Simulation summary

## three-coordinated Si defect (2 × Si, 1 × O neighbors) near the interface of Si(001) with HfO<sub>2</sub>, 0.6 Å into the Si from interface 2, the lower (001) face of Si against HfO2, total charge -1, reaction: Si-H + H in a bond of the channel → bare Si + H2
DFT (r2SCAN) results
remark: one path at one site in one model; the bonds that change differ from those named; an end point may not be fully relaxed; more than one step, with one saddle converged; the path dips below its end; the reactants have a lower arrangement; only H's modes are counted, with one too many at the saddle; the same calculation in HSE06 missed its lab check
zero-point energy contribution to the forward reaction barrier for hydrogen (¹H): -0.051 eV
zero-point energy contribution to the forward reaction barrier for deuterium: -0.036 eV
zero-point contribution to the barrier of the back reaction with hydrogen: -0.065 eV
ZPE correction to the reverse activation energy (D): -0.046 eV
ZPE correction to the reaction energy (H): 0.014 eV
ZPE correction to the reaction energy (D): 0.010 eV

## bare RuAl(110), ordered monolayer of the phosphonic acid C4H11O3P (R-PO(OH)2 → RPO3* + H2, R = butyl), 3.19 molecules per nm², 2 per cell
rev-vdW-DF2 results
remark: not checked against measurements; r2SCAN+rVV10's magnetism here may be an artefact
φ (uncoated substrate): 4.96 eV

## α-cristobalite SiO2(101) with 4.9 single silanols per nm², band of the bend of OH bonded to Hf and Si (mixed with the Si-O stretch of OH bonded to Si; bend of OH bonded to Si; the higher in wavenumber of 2 such; 2 modes per cell) at the reacting site before the step Hf-O-H* + TiCl4 → Hf-O-TiCl3* + HCl (earlier: HfCl4 binds at O-H and loses Cl as HCl, then H2O replaces the grafted group's Cl with OH, releasing HCl (three times)), 1.6 nm² cell
rev-vdW-DF2 results
remark: such values missed their lab check in r2SCAN+rVV10
intensity-weighted average harmonic wavenumber: 980 cm^-1

## 4H-SiC (space group P63mc), Be on Si's site next to interstitial F, in its lowest form at each charge
hybrid DFT (HSE06) results
remark: not checked against measurements
relaxation volume ΔV<sub>rel</sub> of the -1 charge state, Fermi energy at the valence band edge: 8.1 Å^3
relaxation volume in charge state -1 with the Fermi level at the conduction band minimum: 7.7 Å^3
sensitivity of the defect formation energy to biaxial tensile strain in the (001) plane, charge state -1, electron chemical potential at the VBM: 13 meV/%
minimum ∂E<sub>form</sub>/∂ε over orientations, uniaxial tension along [100] with lateral relaxation, charge state -1, Fermi level at E<sub>v</sub>: -2 meV/%
formation energy change per unit tensile strain under [100] uniaxial stress, highest value over orientations, q = -1, E<sub>F</sub> at the valence band maximum: 20 meV/%

## originally adsorbate-free Si(111) in the (2×2) adatom/rest-atom reconstruction, with 11.7 I nm⁻² added by adsorption, reaction I(g) → I(surface), 1.53 nm² supercell
rev-vdW-DF2//r2SCAN+rVV10 results
remark: r2SCAN+rVV10 missed its lab check on metals; a rebuilt layer, which a real surface needn't reach
mean reaction energy between zero coverage and this coverage: -2.19 eV

## monoclinic HfO2(001) on amorphous SiO2, Si atom (bonded to 4 O at 1.59 to 1.74 Å; 0.0 Å from the defect's centre; 0.6 Å into the amorphous SiO2 from the interface) at a regular Si atom (as a self-trapping site) (charge +2; 0.6 Å into the amorphous SiO2 from the interface) in a stack
HSE06 ΔSCF results
remark: atoms' shifts narrowly missed their lab check; one small model of the interface; the frozen core made Si's shifts 12% too large in test molecules
defect-induced shift in the Si 2p binding energy of the same atom: 1.43 eV

## Co interstitial in a-HfAl<sub>2</sub>O<sub>5</sub>, energetically preferred site of each cell, arithmetic mean over cells
PBEsol on r2SCAN geometries results
remark: not checked against measurements; a learned potential made the glass
charge-state transition level (3+/2+) referenced to the VBM: 0.76 eV
charge-state transition level (2+/1+) referenced to the VBM: 2.19 eV
charge-state transition level (1+/0) referenced to the VBM: 3.12 eV

## monoclinic HfO2 (space group P21/c), Si on Hf's site next to a vacancy of O, on the O site with 3 Hf neighbours at a mean 2.08 Å, net spin 0 μB at charge 0 and 1 μB at charge -1
HISS results
remark: such values missed their lab check
Franck–Condon shift d<sub>FC</sub> in charge state 0, from the geometry of charge state -1: 1.29 eV
Franck–Condon shift d<sub>FC</sub> in charge state -1, from the geometry of charge state 0: 1.67 eV